Computed values

| crystal | case | functional | remark | result |
|---|---|---|---|---|
| CH2CHCCH* → CHCHCCH* + H* on the Si-terminated (10-11) surface of hexagonal MoSi2 | - | r2SCAN+rVV10//rev-vdW-DF2 | the same calculation in rev-vdW-DF2 missed its lab check; a much lower path may exist | activation energy from the adsorbed reactant 1.16 eV; energy of the activated complex relative to the reactant in the gas phase -2.81 eV |
| the reaction H2* → 2 H* on Mo(110) precovered with 10.7 O per nm² | 1.12 nm² cell | r2SCAN+rVV10//rev-vdW-DF2 | the same calculation in rev-vdW-DF2 missed its lab check on clean surfaces' barriers; the layer has a lower arrangement that the search missed | activation energy from the adsorbed reactant 0.14 eV; energy of the activated complex relative to the reactant in the gas phase -0.22 eV; TS energy shift, covered minus clean surface, gas-referenced 0.23 eV |
| *SiI2OCH3 → *SiIOCH3 + *I on TaSi2(10-12) (Si-terminated) | - | r2SCAN+rVV10//rev-vdW-DF2 | the same calculation in rev-vdW-DF2 missed its lab check | activation energy from the adsorbed reactant 0.21 eV |
| *CH3CCH → *CH3CC + *H on Mo5Si3(110) (Si-terminated) | - | optB88-vdW//rev-vdW-DF2 | the same calculation in rev-vdW-DF2 missed its lab check | activation energy from the adsorbed reactant 1.58 eV; energy of the activated complex relative to the reactant in the gas phase -1.02 eV |
| surface reaction cyclo[CH(SiCl2)CHCHCHCH](ads) → cyclo[CH(SiCl)CHCHCHCH](ads) + Cl(ads) on ScSi(010) with Sc/Si termination (cell with c < a < b) | - | rev-vdW-DF2 | this method missed its lab check; the program warned about an electronic state; the saddle is mainly another motion than the bond's breaking; further bonds break past the saddle | activation energy from the adsorbed reactant 0.44 eV |
| the reaction SiH2Cl2* → SiH2Cl* + Cl* on Ni/Si-terminated NiSi(111) | - | r2SCAN+rVV10//rev-vdW-DF2 | the same calculation in rev-vdW-DF2 missed its lab check; the saddle is mainly another motion than the bond's breaking; further bonds break past the saddle | activation energy from the adsorbed reactant 0.27 eV; energy of the activated complex relative to the reactant in the gas phase -0.15 eV |
| decomposition of SiBr2CH3* into CH3* + SiBr2* on the Si-terminated (021) facet of TiSi2 in the C49 structure (cell axes a < c < b) | - | optB88-vdW//rev-vdW-DF2 | the same calculation in rev-vdW-DF2 missed its lab check; a lower path, on which other bonds change too, may exist | activation energy from the adsorbed reactant 1.70 eV |
| decomposition of surface-bound Al(CH3CH(CH3)O)Cl to adsorbed Al(CH3CH(CH3)O) and an adsorbed chlorine atom on the aluminum-terminated (110) face of γ-TiAl | - | optB88-vdW//rev-vdW-DF2 | the same calculation in rev-vdW-DF2 missed its lab check | activation energy from the adsorbed reactant 0.87 eV |
| reaction Ti(CH3CH(CH3)O)4(NH2)* → Ti(CH3CH(CH3)O)4(NH)* + H* on N/Ti-terminated TiN(100) | - | optB88-vdW//rev-vdW-DF2 | the same calculation in rev-vdW-DF2 missed its lab check | activation energy from the adsorbed reactant 1.44 eV |
| the reaction CH2CH* → C2H2* + H* on Ru(0001) | - | rev-vdW-DF2 | this method missed its lab check | activation energy from the adsorbed reactant 0.38 eV |
| Al(N(CH3)2)F2* → Al(N(CH3)2)F* + F* on the Al/Ir-terminated IrAl(110) surface | - | RPBE//rev-vdW-DF2 | - | activation energy from the adsorbed reactant 0.81 eV; energy of the activated complex relative to the reactant in the gas phase -0.66 eV |
| decomposition of surface-bound CNH to surface-bound CN and hydrogen adatom on Cu(111) | - | r2SCAN+rVV10//rev-vdW-DF2 | the same calculation in rev-vdW-DF2 missed its lab check | activation energy from the adsorbed reactant 0.87 eV |
| the reaction Al(CH3)2* → Al(CH3)* + CH3* on Al/Sc-terminated Al3Sc(111) | - | rev-vdW-DF2 | this method missed its lab check | activation energy from the adsorbed reactant 0.84 eV |
| the reaction Mo(NH2)I* → Mo(HI)(NH)* on Mo/N-terminated β-Mo2N(001) | - | rev-vdW-DF2 | this method missed its lab check; the program warned about an electronic state; a lower path, on which other bonds change too, may exist; the barrier may be too low, as DFT didn't follow the whole path | activation energy from the adsorbed reactant 3.27 eV |
| the reaction Pt(CH3C(O)CHC(CH2)O)(acac)* → Pt(acac)* + CH3C(O)CHC(CH2)O* on Si-terminated PtSi(011) (axes b < a < c) | acac: acetylacetonate | RPBE//rev-vdW-DF2 | the barrier may be far too high, as the path may not begin at the reactant's lowest pose | activation energy from the adsorbed reactant 0.57 eV |
| the reaction Al(CH3)2Cl* → Al(CH3)Cl* + CH3* on Al/Ni-terminated NiAl(110) | - | r2SCAN+rVV10//rev-vdW-DF2 | the same calculation in rev-vdW-DF2 missed its lab check | activation energy from the adsorbed reactant 0.26 eV; energy of the activated complex relative to the reactant in the gas phase -1.02 eV |